{"formula": "CdHg2STe2", "sg": "Imm2", "case": "(100) surface, 8.9 Å film", "xc": "SCAN+rVV10", "E_vac − E_CBM [eV]": 4.7}
{"formula": "BaTeO4(0 0 1) slab", "sg": "No. 14", "case": "film thickness 13.5 Å", "xc": "MGGAC", "E_vac − E_CBM [eV]": 2.1}
{"formula": "HfZrSnS6", "case": "sheet", "xc": "r2SCAN+rVV10", "E_vac − E_CBM [eV]": 5.9}
{"formula": "Ag2HgSiSeTe3(0 1 0) slab", "sg": "No. 8", "case": "film thickness 13.1 Å", "xc": "DFT (PBEsol)", "E_vac − E_CBM [eV]": 4.7}
{"formula": "Ba2V2O7", "sg": "C2/m", "case": "(110) surface, 12.3 Å film", "xc": "HSE06 hybrid DFT", "E_vac − E_CBM [eV]": 1.6}
{"formula": "PbGe2Br6", "case": "neutral Br-site vacancy (V(Br)) (next to 2 Ge and 1 Pb) in a sheet, 27 atoms per supercell", "xc": "HSE06 hybrid DFT", "E_vac − E_CBM [eV]": 4.5}
{"formula": "Li2HCl(11-20) slab", "sg": "No. 166", "case": "film thickness 8.3 Å", "xc": "DFT-LDA", "E_vac − E_CBM [eV]": 2.1}
{"formula": "Sc4GeO8(1 0 0) slab", "sg": "No. 12", "case": "film thickness 10.1 Å", "xc": "r2SCAN meta-GGA", "E_vac − E_CBM [eV]": 4.2}
{"formula": "CoC4N2H4Cl2", "sg": "No. 65", "case": "two-dimensional (2D) nanosheet, layer number N = 1", "xc": "rVV10", "remark": "doubtful", "E_vac − E_CBM [eV]": 4.3}
{"formula": "YInGaN3", "case": "slab cut parallel to the (100) plane, film thickness ~11 Å, plane indexed on the ordered lattice", "xc": "HSE06 hybrid DFT", "E_vac − E_CBM [eV]": 4.0}
{"formula": "Cd3HgS2Se2(11-20) slab", "sg": "No. 160", "case": "film thickness 4.2 Å", "xc": "DFT-LDA", "E_vac − E_CBM [eV]": 4.1}
{"formula": "InGaTe(11-20) slab", "sg": "No. 156", "case": "film thickness 4.2 Å", "xc": "DFT (PBEsol)", "E_vac − E_CBM [eV]": 4.2}
{"formula": "laurionite-type HPbOI(0 1 0) slab", "case": "film thickness 10.4 Å", "xc": "r2SCAN meta-GGA", "E_vac − E_CBM [eV]": 2.4}
{"formula": "FrLuS2", "case": "slab cut parallel to the (11-20) plane, around 8 Å in thickness, indices relative to the ordered structure's axes, outermost Fr exchanged for Rb", "xc": "HSE06 hybrid DFT", "E_vac − E_CBM [eV]": 1.8}
{"formula": "ordered W0.4Mo0.6Se2", "sg": "No. 8", "case": "two-dimensional (2D) nanosheet, 2L", "xc": "r2SCAN-L", "E_vac − E_CBM [eV]": 3.8}
{"formula": "ordered Zr0.5Ti0.5O2(1 1 0) slab", "sg": "No. 109", "case": "film thickness 7.1 Å", "xc": "DFT-LDA", "E_vac − E_CBM [eV]": 5.2}
{"formula": "Sr2AuN(11-20) slab", "sg": "No. 160", "case": "film thickness 3.8 Å", "xc": "HSE06 hybrid DFT", "E_vac − E_CBM [eV]": 1.7}
{"formula": "InSbO3", "sg": "No. 148", "case": "two-dimensional (2D) nanosheet, 2L", "xc": "r2SCAN meta-GGA", "E_vac − E_CBM [eV]": 2.2}
{"formula": "HgZnTe2", "sg": "Pna21", "case": "(100) surface, 7.7 Å film", "xc": "EV93", "E_vac − E_CBM [eV]": 3.4}
{"formula": "In2AlAs3(10-10) slab", "sg": "No. 186", "case": "film thickness 10.9 Å", "xc": "r2SCAN meta-GGA", "E_vac − E_CBM [eV]": 4.0}
{"formula": "Al2Si2O7", "sg": "P21/c", "case": "(010) surface, 4.7 Å film", "xc": "r2SCAN meta-GGA", "E_vac − E_CBM [eV]": 3.1}
{"formula": "α-cristobalite GeO2(0 0 1) slab", "case": "film thickness 7.2 Å", "xc": "r2SCAN+D3(BJ)", "E_vac − E_CBM [eV]": 5.5}
{"formula": "α-RuP4(0 1 0) slab", "sg": "No. 14", "case": "film thickness 11.6 Å", "xc": "EV93", "E_vac − E_CBM [eV]": 4.5}
{"formula": "LaAgO(1 0 0) slab", "sg": "No. 129", "case": "film thickness 12.0 Å", "xc": "r2SCAN meta-GGA", "E_vac − E_CBM [eV]": 2.1}
{"formula": "KSnBr3", "sg": "Cmcm", "case": "(100) surface, 6.4 Å film", "xc": "DFT (PBEsol)", "E_vac − E_CBM [eV]": 3.0}
{"formula": "ordered Ga0.5Al0.5Cl2(0 0 1) slab", "sg": "No. 14", "case": "film thickness 14.1 Å", "xc": "HSE06 hybrid DFT", "E_vac − E_CBM [eV]": 2.3}
{"formula": "RhNbO4", "sg": "P2/c", "case": "(001) surface, 10.2 Å film", "xc": "HISS", "E_vac − E_CBM [eV]": 4.8}
{"formula": "Mg2HgZn2Se5(1 0 0) slab", "sg": "No. 119", "case": "film thickness 6.2 Å", "xc": "PBEsol+D3", "E_vac − E_CBM [eV]": 3.7}
{"formula": "Ga3AlP3Sb(11-20) slab", "sg": "No. 160", "case": "film thickness 9.9 Å", "xc": "DFT (PBEsol)", "E_vac − E_CBM [eV]": 4.4}
{"formula": "CoS2O6F2", "sg": "No. 147", "case": "two-dimensional (2D) nanosheet, 2L", "xc": "HISS", "E_vac − E_CBM [eV]": 2.6}
{"formula": "CuC4N2H4Cl2", "case": "Hg substituting for Cu in a sheet, 1 in 4", "xc": "SCAN+rVV10", "E_vac − E_CBM [eV]": 4.7}
{"formula": "Cu2HgSiS3Se", "sg": "Cm", "case": "(010) surface, 15.5 Å film", "xc": "HSE06 hybrid DFT", "E_vac − E_CBM [eV]": 4.5}